DFT results

Formula & Space group & Functional & Result \\
\hline
monoclinic C₂Br₂F₄ & P2₁/c, No. 14 & r²SCAN+rVV10 & effective mass of electrons at an angle of 24° to [101] 1.3 m0; conduction-band effective mass along b 5.9 m0; effective mass of electrons at an angle of 3° to [101̄] 12 m0 \\
rhombohedral Ca₃Pt₇Si₂ & R3̄m, No. 166 & r2SCAN & DOS(EF) (with SOC) 0.34 per eV per atom; E_coh with spin-orbit coupling 5.29 eV per atom \\
trigonal YH₂Br & P3̄m1, No. 164 & r²SCAN+rVV10 & electron effective mass m* 0.95 m0 \\
TlPSeS2 & Immm & r²SCAN+rVV10 & E_above_hull 7 meV/atom; atomization energy per atom 3.31 eV per atom; theoretical density 4.99 g/cm³; formation enthalpy with spin-orbit coupling -0.325 eV per atom \\